DFT results

With r2SCAN+rVV10, we obtain for C6Cl4O2 [P21/c] (+1.5% biaxial strain in the (001) plane, other dimensions held) (remark: doubtful) an electron effective mass of 3.84 m_0.
Calculations on Pb4SnSe3Te2 [No. 166] with optB88-vdW (remark: doubtful) yield an electron effective mass of 0.12 m_0.
Calculations on Y3GaO6 [Cmc21] (+1% biaxial strain in the (001) plane) with r2SCAN yield an electron effective mass of 0.48 m_0.
Calculations on PN2Cl5 [No. 1] with r2SCAN+D3(BJ) (remark: doubtful) yield an electron effective mass of 3.73 m_0.
With HSE06, we obtain for ZnWO4 [No. 88] an electron effective mass of 0.85 m_0.
Calculations on Al7P2As2Sb3 [No. 160] with PBEsol (remark: doubtful) yield an electron effective mass of 0.16 m_0.
With r2SCAN, we obtain for ordered Al0.5Ga0.5PTe2Se2 [No. 1] (+1% uniaxial strain along [100]) an electron effective mass of 0.63 m_0.
With HSE06+D3(BJ), we obtain for C4H9NO4Se [No. 7] (remark: doubtful) an electron effective mass of 2.46 m_0.